crystal & space group & theory & remark & formation enthalpy [eV per atom] & measured \\
\hline
MgCd$_2$WN$_4$ & No. 121 & BLYP & doubtful: it includes the strain energy of another functional's geometry & -0.5 & - \\
Ti$_4$As$_4$Te$_3$Se & No. 5 & LDA & doubtful: it includes the strain energy of another functional's geometry & -0.8 & - \\
RuCu & Pmma & GGA-PBEsol & - & 0.3 & - \\
MgCu2SnSSe3 & Cm & BEEF-vdW & - & -0.6 & - \\
HfCu2Zn & P4/mmm & GGA-PBEsol & - & 0.0 & - \\
LiHfPdGa & F-43m & SOGGA & - & -0.6 & - \\
Ba2SrBr6 & P-62m & LAK & doubtful: it includes the strain energy of another functional's geometry & -2.7 & - \\
Tl$_2$SCl$_6$ & No. 71 & HSE & - & -0.5 & - \\
ZrReSi & P-62m & GGA-PBEsol & - & -0.8 & - \\
Ag$_2$ZnSiS$_2$TeSe & No. 8 & r2SCAN+SOC & - & -0.4 & - \\
LaZn2GaAl & Imm2 & MS2 & doubtful: it includes the strain energy of another functional's geometry & -0.5 & - \\
CsRbIn$_2$I$_4$ & No. 5 & LDA & - & -1.2 & - \\
Cd$_3$BiClI$_2$ & No. 6 & GGA-PBEsol & - & -0.5 & - \\
Cd$_2$AlPO$_2$ & No. 36 & r2SCAN+D3(BJ) & - & -1.3 & - \\
GaIn$_2$BP$_4$ & No. 38 & r²SCAN & - & -0.2 & - \\
GaBP$_2$ & No. 115 & GGA-PBEsol & - & -0.2 & - \\
YAgTe2 & Pmm2 & rSCAN & doubtful: it includes the strain energy of another functional's geometry & -1.0 & - \\
Pb$_3$CdTe$_3$S & No. 47 & HSE & - & -0.4 & - \\
chalcopyrite zinc germanium nitride & - & WC & doubtful: it includes the strain energy of another functional's geometry & -0.3 & - \\
RuRh$_3$ & No. 47 & optB86b-vdW & - & 0.0 & - \\
Hf$_2$ZrTe$_3$H$_6$ & No. 8 & GGA-PBEsol & - & -0.6 & - \\
Zn3ScAlS6 & R3m & rVV10 & - & -1.1 & - \\
Ti$_2$V & No. 164 & GGA-PBEsol & - & 0.1 & - \\
magnesium metagermanate (MgGeO$_3$) & No. 51 & r2SCAN+D3(BJ) & - & -2.3 & MgGeO3 (phase not stated): formation enthalpy -1208.3 kJ/mol, or -2.5046 eV/atom (298 K) \\
In$_2$Ga$_5$Sb$_7$ & No. 160 & HSE & - & -0.2 & - \\
KCuC2 & P4/mmm & r2SCAN+SOC & - & 0.2 & - \\
Hf$_2$ZrSSe$_5$ & No. 156 & r2SCAN+D3(BJ) & - & -1.6 & - \\
HfAu$_2$ & No. 139 & HSE & doubtful: it includes the strain energy of another functional's geometry & -0.6 & - \\
Nb$_2$VB$_4$ & No. 71 & optB88-vdW & doubtful: it includes the strain energy of another functional's geometry & -0.7 & - \\
Ba$_2$Pt$_2$Zn & No. 71 & GGA-PBEsol & - & -0.6 & - \\
Ba$_4$Sn$_3$GeO$_{12}$ & No. 1 & r2SCAN+D3(BJ)-ATM & doubtful: it includes the strain energy of another functional's geometry & -2.4 & - \\
Sn2SeS3 & R-3m & r2SCAN+SOC & - & -0.5 & - \\